compound & symmetry & method & remark & ΔHf [eV/atom] & experiment \\
\hline
hafnium(IV) chloride & P2/c & MACE-MPA-0 (machine-learned potential) & doubtful: it includes the strain energy of another functional's geometry & -1.97 & formation enthalpy -991.6 kJ/mol \\